DFT results

RbClO4 (Pnma) by r2SCAN meta-GGA => highest vibration at Γ, without the longitudinal shift 1167 cm⁻¹, strongest Raman line between 700 and 1400 cm⁻¹ 955 cm⁻¹, scattering efficiency of the strongest Raman line between 700 and 1400 cm⁻¹ 89.5 10⁻⁹ per cm and steradian, scattering efficiency of all the Raman lines between 700 and 1400 cm⁻¹, longitudinal ones aside 114.5 10⁻⁹ per cm and steradian, share of the strongest Raman line between 700 and 1400 cm⁻¹ in the spectrum's area 52 %
sodium palladium thallium boride (NaPd6TlB2) (P6/mmm, no. 191) by r2SCAN meta-GGA => highest vibration at Γ, without the longitudinal shift 590 cm⁻¹, lowest optical vibration 50 cm⁻¹, frequency of Na in step with its own copies 199 cm⁻¹
gold titanium nitride (AuTi5N4) (R-3m, no. 166) by r2SCAN meta-GGA => highest vibration at Γ, without the longitudinal shift 582 cm⁻¹, lowest optical vibration 66 cm⁻¹, root-mean-square frequency of the vibrations 367 cm⁻¹
Si2N2ICl (P21, no. 4) by r2SCAN+rVV10 => highest vibration at Γ, without the longitudinal shift 979 cm⁻¹, strongest Raman line between 120 and 400 cm⁻¹ 140 cm⁻¹, scattering efficiency of the strongest Raman line between 120 and 400 cm⁻¹ 198.1 10⁻⁹ per cm and steradian, scattering efficiency of all the Raman lines between 120 and 400 cm⁻¹, longitudinal ones aside 539.1 10⁻⁹ per cm and steradian, share of the strongest Raman line between 120 and 400 cm⁻¹ in the spectrum's area 23 %
LiCa2BC2 (P42/mnm, no. 136) by r2SCAN meta-GGA => highest vibration at Γ, without the longitudinal shift 1286 cm⁻¹, frequency of the strongest infrared line 1286 cm⁻¹, share of the strongest infrared line in the strength of all 50 %, strength of the strongest infrared line 4109 km/mol per formula unit, strength per volume of all the infrared lines 89.32 km/mol per Å³
rubidium copper indium hydride (Rb2CuInH4) (Amm2, no. 38) by r2SCAN meta-GGA => highest vibration at Γ, without the longitudinal shift 1696 cm⁻¹
Cu2ZnS3 (P63/mmc) by r2SCAN meta-GGA => highest vibration at Γ, without the longitudinal shift 374 cm⁻¹
potassium isocyanate (KOCN) (R-3m, no. 166) by r2SCAN meta-GGA => highest vibration at Γ, without the longitudinal shift 2302 cm⁻¹, strongest Raman line between 120 and 400 cm⁻¹ 129 cm⁻¹, scattering efficiency of the strongest Raman line between 120 and 400 cm⁻¹ 203.5 10⁻⁹ per cm and steradian, scattering efficiency of all the Raman lines between 120 and 400 cm⁻¹, longitudinal ones aside 203.7 10⁻⁹ per cm and steradian, share of the strongest Raman line between 120 and 400 cm⁻¹ in the spectrum's area 73 %
caesium hexafluorobismuthate (CsBiF6) (R-3, no. 148) by r2SCAN meta-GGA => highest vibration at Γ, without the longitudinal shift 551 cm⁻¹, strongest Raman line between 120 and 400 cm⁻¹ 229 cm⁻¹, scattering efficiency of the strongest Raman line between 120 and 400 cm⁻¹ 49.7 10⁻⁹ per cm and steradian, scattering efficiency of all the Raman lines between 120 and 400 cm⁻¹, longitudinal ones aside 79.4 10⁻⁹ per cm and steradian, share of the strongest Raman line between 120 and 400 cm⁻¹ in the spectrum's area 17 %
SbBrF2 (Pmn21, no. 31) by r2SCAN+rVV10 => highest vibration at Γ, without the longitudinal shift 532 cm⁻¹, strongest Raman line between 120 and 400 cm⁻¹ 229 cm⁻¹, scattering efficiency of the strongest Raman line between 120 and 400 cm⁻¹ 471.5 10⁻⁹ per cm and steradian, scattering efficiency of all the Raman lines between 120 and 400 cm⁻¹, longitudinal ones aside 677.3 10⁻⁹ per cm and steradian, share of the strongest Raman line between 120 and 400 cm⁻¹ in the spectrum's area 29 %
NaY(PO4)F (C2/m, no. 12) by r2SCAN meta-GGA => highest vibration at Γ, without the longitudinal shift 1084 cm⁻¹, strongest Raman line between 700 and 1400 cm⁻¹ 998 cm⁻¹, scattering efficiency of the strongest Raman line between 700 and 1400 cm⁻¹ 40.0 10⁻⁹ per cm and steradian, scattering efficiency of all the Raman lines between 700 and 1400 cm⁻¹, longitudinal ones aside 86.8 10⁻⁹ per cm and steradian, share of the strongest Raman line between 700 and 1400 cm⁻¹ in the spectrum's area 26 %
CoAsO4 (I41md) by r2SCAN+U => highest vibration at Γ, without the longitudinal shift 859 cm⁻¹, frequency of the strongest infrared line 717 cm⁻¹, share of the strongest infrared line in the strength of all 32 %, strength of the strongest infrared line 1373 km/mol per formula unit, strength per volume of all the infrared lines 79.58 km/mol per Å³
K2Ge4O7 (R-3m, no. 166) by r2SCAN meta-GGA => highest vibration at Γ, without the longitudinal shift 1015 cm⁻¹, frequency of the strongest infrared line 716 cm⁻¹, share of the strongest infrared line in the strength of all 46 %, strength of the strongest infrared line 3410 km/mol per formula unit, strength per volume of all the infrared lines 33.42 km/mol per Å³
ScCu2Zn2Ga (Cmmm) by r2SCAN meta-GGA => highest vibration at Γ, without the longitudinal shift 308 cm⁻¹, lowest optical vibration 43 cm⁻¹, frequency of Sc in step with its own copies 164 cm⁻¹
protactinium nickel indium hydride (PaNi4InH) (F-43m, no. 216) by r2SCAN meta-GGA => highest vibration at Γ, without the longitudinal shift 1264 cm⁻¹, lowest optical vibration 53 cm⁻¹, frequency of H in step with its own copies 1253 cm⁻¹
LuNiGa2 intermetallic (Cmcm, no. 63) by r2SCAN meta-GGA => highest vibration at Γ, without the longitudinal shift 237 cm⁻¹, lowest optical vibration 88 cm⁻¹, frequency of Lu in step with its own copies 107 cm⁻¹
TiNiB (Cmcm) by r2SCAN meta-GGA => highest vibration at Γ, without the longitudinal shift 843 cm⁻¹, lowest optical vibration 189 cm⁻¹, root-mean-square frequency of the vibrations 398 cm⁻¹
Ba9H4F14 (I4mm) by r2SCAN meta-GGA => highest vibration at Γ, without the longitudinal shift 861 cm⁻¹, strongest Raman line between 700 and 1400 cm⁻¹ 781 cm⁻¹, scattering efficiency of the strongest Raman line between 700 and 1400 cm⁻¹ 37.0 10⁻⁹ per cm and steradian, scattering efficiency of all the Raman lines between 700 and 1400 cm⁻¹, longitudinal ones aside 60.8 10⁻⁹ per cm and steradian, share of the strongest Raman line between 700 and 1400 cm⁻¹ in the spectrum's area 37 %
potassium hexachlorohafnate(IV) (K2HfCl6) (I4/m, no. 87) by r2SCAN+rVV10 => highest vibration at Γ, without the longitudinal shift 339 cm⁻¹, strongest Raman line between 120 and 400 cm⁻¹ 171 cm⁻¹, scattering efficiency of the strongest Raman line between 120 and 400 cm⁻¹ 140.0 10⁻⁹ per cm and steradian, scattering efficiency of all the Raman lines between 120 and 400 cm⁻¹, longitudinal ones aside 345.3 10⁻⁹ per cm and steradian, share of the strongest Raman line between 120 and 400 cm⁻¹ in the area of all above 50 cm⁻¹, longitudinal ones aside 39 %
KCl3·2H2O (P-1, no. 2) by r2SCAN meta-GGA => highest vibration at Γ, without the longitudinal shift 3772 cm⁻¹, strongest Raman line between 120 and 400 cm⁻¹ 261 cm⁻¹, scattering efficiency of the strongest Raman line between 120 and 400 cm⁻¹ 10288.6 10⁻⁹ per cm and steradian, scattering efficiency of all the Raman lines between 120 and 400 cm⁻¹, longitudinal ones aside 10464.7 10⁻⁹ per cm and steradian, share of the strongest Raman line between 120 and 400 cm⁻¹ in the spectrum's area 75 %
ZnSeO3 (Pnma) by r2SCAN meta-GGA => highest vibration at Γ, without the longitudinal shift 785 cm⁻¹, strongest Raman line between 700 and 1400 cm⁻¹ 750 cm⁻¹, scattering efficiency of the strongest Raman line between 700 and 1400 cm⁻¹ 705.9 10⁻⁹ per cm and steradian, scattering efficiency of all the Raman lines between 700 and 1400 cm⁻¹, longitudinal ones aside 730.3 10⁻⁹ per cm and steradian, share of the strongest Raman line between 700 and 1400 cm⁻¹ in the spectrum's area 54 %
scandium ruthenium silicide (ScRu2Si2) (I4/mmm, no. 139) by r2SCAN meta-GGA => highest vibration at Γ, without the longitudinal shift 465 cm⁻¹, lowest optical vibration 137 cm⁻¹, root-mean-square frequency of the vibrations 279 cm⁻¹
potassium tetrabromoaluminate (KAlBr4) (Pnna, no. 52) by r2SCAN meta-GGA => highest vibration at Γ, without the longitudinal shift 419 cm⁻¹, strongest Raman line between 120 and 400 cm⁻¹ 207 cm⁻¹, scattering efficiency of the strongest Raman line between 120 and 400 cm⁻¹ 114.4 10⁻⁹ per cm and steradian, scattering efficiency of all the Raman lines between 120 and 400 cm⁻¹, longitudinal ones aside 135.4 10⁻⁹ per cm and steradian, share of the strongest Raman line between 120 and 400 cm⁻¹ in the spectrum's area 47 %
Cs5(N3)Cl4 (P4/mmm) by r2SCAN+rVV10 => highest vibration at Γ, without the longitudinal shift 2169 cm⁻¹, scattering efficiency of the strongest Raman line between 120 and 400 cm⁻¹ 0.0 10⁻⁹ per cm and steradian, scattering efficiency of all the Raman lines between 120 and 400 cm⁻¹, longitudinal ones aside 0.0 10⁻⁹ per cm and steradian, share of the strongest Raman line between 120 and 400 cm⁻¹ in the spectrum's area 0.0 %